Simulation summary

CuScO2(10-10) [P63/mmc] on top of InGaN2(010) [Pmc21] [wurtzite (10-10)] / r²SCAN+rVV10 with HSE06 band edges / valence band offset Ev(CuScO2) − Ev(InGaN2): 0.18 eV / conduction band offset Ec(CuScO2) − Ec(InGaN2): 2.24 eV
R-3c LaAlO3(10-14) on Cc Ga2Se3(010) / r²SCAN+rVV10 with HSE06 band edges / valence band offset Ev(LaAlO3) − Ev(Ga2Se3): -2.39 eV / conduction band offset Ec(LaAlO3) − Ec(Ga2Se3): 0.79 eV
AlP(100) [F-43m] on top of Ga2AsP(001) [P-4m2] [zincblende (100)], coincidence cell 4 / r²SCAN+rVV10 with dielectric-dependent hybrid r²SCAN band edges (remark: not checked against measurements) / valence band offset Ev(AlP) − Ev(Ga2AsP): -1.05 eV / conduction band offset Ec(AlP) − Ec(Ga2AsP): -0.35 eV
P42/mnm MgH2(110) on P-4m2 InGaAs2(100) [zincblende (110)] / r²SCAN+rVV10 with HSE06 band edges / valence band offset Ev(MgH2) − Ev(InGaAs2): -2.28 eV / conduction band offset Ec(MgH2) − Ec(InGaAs2): 2.04 eV
F-43m AlSb(100) on P63cm GdInO3(10-10) / r²SCAN+rVV10 with HSE06 band edges (remark: 4f levels left out) / valence band offset Ev(AlSb) − Ev(GdInO3): 3.05 eV / conduction band offset Ec(AlSb) − Ec(GdInO3): 1.06 eV
P63mc CdSe(11-20) on P3121 Te(10-10) / r²SCAN+rVV10 with HSE06 band edges / valence band offset Ev(CdSe) − Ev(Te): -1.28 eV / conduction band offset Ec(CdSe) − Ec(Te): -0.24 eV
Fm-3m GeTe(110) on Pm-3m CsCl(110) / r²SCAN+rVV10 with HSE06 band edges / valence band offset Ev(GeTe) − Ev(CsCl): 2.91 eV / conduction band offset Ec(GeTe) − Ec(CsCl): -3.40 eV
HfO2(010) [Pbca] on top of La2O3(01-11) [P-3m1] / r²SCAN+rVV10 with HSE06 band edges / valence band offset Ev(HfO2) − Ev(La2O3): -0.89 eV / conduction band offset Ec(HfO2) − Ec(La2O3): -0.16 eV
Si3Ge(112) [P-4m2] [diamond structure (110)] on top of InGaSb2(100) [P-4m2] [zincblende (110)] / r²SCAN+rVV10 with HSE06 band edges / valence band offset Ev(Si3Ge) − Ev(InGaSb2): -0.16 eV / conduction band offset Ec(Si3Ge) − Ec(InGaSb2): 0.55 eV
K2PtS2(013) [Immm] on top of Ca2PI(0001) [R-3m] / r²SCAN+rVV10 with HSE06 band edges / valence band offset Ev(K2PtS2) − Ev(Ca2PI): 0.77 eV / conduction band offset Ec(K2PtS2) − Ec(Ca2PI): 0.85 eV
Nb2O5(100) [C2/c] on top of Rb2O(111) [Fm-3m] / r²SCAN+rVV10 with HSE06 band edges / valence band offset Ev(Nb2O5) − Ev(Rb2O): -3.26 eV / conduction band offset Ec(Nb2O5) − Ec(Rb2O): -1.90 eV
CdS(0001)A [P63mc] on top of SrCaGe(001) [Pnma] / r²SCAN+rVV10 with HSE06 band edges / valence band offset Ev(CdS) − Ev(SrCaGe): -2.27 eV / conduction band offset Ec(CdS) − Ec(SrCaGe): -0.94 eV
SiS2(010) [Ibam] on top of InGaAs2(112) [P-4m2] [zincblende (110)] / r²SCAN+rVV10 with HSE06 band edges / valence band offset Ev(SiS2) − Ev(InGaAs2): -2.00 eV / conduction band offset Ec(SiS2) − Ec(InGaAs2): 1.32 eV
BiOBr(001) [P4/nmm] on top of ZnIn2Se4(100) [I-4] / r²SCAN+rVV10 with HSE06 band edges / valence band offset Ev(BiOBr) − Ev(ZnIn2Se4): -0.80 eV
CuAlSe2(101) [I-42d] on top of AgAlS2(101) [I-42d] / r²SCAN+rVV10 with HSE06 band edges (remark: not checked against measurements) / valence band offset Ev(CuAlSe2) − Ev(AgAlS2): 1.03 eV / conduction band offset Ec(CuAlSe2) − Ec(AgAlS2): 0.14 eV
HfSe3(001) [P21/m] on top of Ag2BaGeS4(110) [I-42m] / r²SCAN+rVV10 with HSE06 band edges / valence band offset Ev(HfSe3) − Ev(Ag2BaGeS4): 0.14 eV / conduction band offset Ec(HfSe3) − Ec(Ag2BaGeS4): -0.65 eV
ZnSe(110) [F-43m] on top of GaP(110) [F-43m] / r²SCAN+rVV10 with dielectric-dependent hybrid r²SCAN band edges / valence band offset Ev(ZnSe) − Ev(GaP): -0.66 eV
CsHgF3(110) [Pm-3m] on top of AgGaTe2(101) [I-42d] / r²SCAN+rVV10 with HSE06 band edges / valence band offset Ev(CsHgF3) − Ev(AgGaTe2): -1.99 eV / conduction band offset Ec(CsHgF3) − Ec(AgGaTe2): -0.72 eV
I-42d ZnSnAs2(100) on F-43m CdSe(100), fit 3 / HSE06 (remark: not checked against measurements) / valence band offset Ev(ZnSnAs2) − Ev(CdSe): 0.62 eV / conduction band offset Ec(ZnSnAs2) − Ec(CdSe): -0.11 eV
KCuO2(110) [Cmcm] on top of BaPdS2(110) [Cmcm] / r²SCAN+rVV10 with HSE06 band edges / valence band offset Ev(KCuO2) − Ev(BaPdS2): -1.54 eV / conduction band offset Ec(KCuO2) − Ec(BaPdS2): 0.21 eV
BeTe(110) [F-43m] on top of AlGaAs2(100) [P-4m2] [zincblende (110)], coincidence cell 3 / r²SCAN+rVV10 with HSE06 band edges (remark: this method missed its lab check) / valence band offset Ev(BeTe) − Ev(AlGaAs2): -0.13 eV / conduction band offset Ec(BeTe) − Ec(AlGaAs2): 0.50 eV
I-42d CuInS2(110) on I-42d CuAlSe2(110), fit 2 / r²SCAN+rVV10 / valence band offset Ev(CuInS2) − Ev(CuAlSe2): -0.03 eV
Sc2O3(110) [Ia-3] on top of HfO2(110) [Fm-3m] / r²SCAN+rVV10 with HSE06 band edges / valence band offset Ev(Sc2O3) − Ev(HfO2): -0.44 eV / conduction band offset Ec(Sc2O3) − Ec(HfO2): -0.19 eV
P212121 As2O5(110) on Cmce P(010) / r²SCAN+rVV10 with HSE06 band edges / valence band offset Ev(As2O5) − Ev(P): -3.06 eV / conduction band offset Ec(As2O5) − Ec(P): 0.33 eV
AlAs(110) [F-43m] on top of RbLaO2(10-14) [R-3m] / r²SCAN+rVV10 with HSE06 band edges / valence band offset Ev(AlAs) − Ev(RbLaO2): 0.99 eV / conduction band offset Ec(AlAs) − Ec(RbLaO2): -1.78 eV
Fe3Al2Si3(001) [P-1] on top of KSmS2(0001) [R-3m] / r²SCAN+rVV10 with HSE06 band edges (remark: 4f levels left out) / valence band offset Ev(Fe3Al2Si3) − Ev(KSmS2): 2.23 eV / conduction band offset Ec(Fe3Al2Si3) − Ec(KSmS2): 0.14 eV
GaS(0001) [P63/mmc] on top of Sr3P2O8(0001) [R-3m] / r²SCAN+rVV10 with HSE06 band edges / valence band offset Ev(GaS) − Ev(Sr3P2O8): -0.35 eV / conduction band offset Ec(GaS) − Ec(Sr3P2O8): -5.61 eV
InTaO4(010) [P2/c] on top of ZnO(10-10) [P63mc] / r²SCAN+rVV10 with HSE06 band edges / valence band offset Ev(InTaO4) − Ev(ZnO): -1.26 eV / conduction band offset Ec(InTaO4) − Ec(ZnO): 1.57 eV
Te(10-10) [P3121] on top of Ba2BiSbO6(11-20) [R-3] / r²SCAN+rVV10 with HSE06 band edges / valence band offset Ev(Te) − Ev(Ba2BiSbO6): 1.24 eV / conduction band offset Ec(Te) − Ec(Ba2BiSbO6): -1.05 eV
ZnSe(110) [F-43m] on top of Cs2HgO2(110) [I4/mmm] / r²SCAN+rVV10 with HSE06 band edges / valence band offset Ev(ZnSe) − Ev(Cs2HgO2): 1.09 eV / conduction band offset Ec(ZnSe) − Ec(Cs2HgO2): 0.02 eV
P21/c Ba3As14(001) on Fm-3m KI(100) / r²SCAN+rVV10 with HSE06 band edges / valence band offset Ev(Ba3As14) − Ev(KI): 0.02 eV / conduction band offset Ec(Ba3As14) − Ec(KI): -2.93 eV
AgInSe2(103) [I-42d] on top of AgGaSe2(103) [I-42d] / HSE06 (remark: not checked against measurements) / valence band offset Ev(AgInSe2) − Ev(AgGaSe2): -0.01 eV / conduction band offset Ec(AgInSe2) − Ec(AgGaSe2): -0.52 eV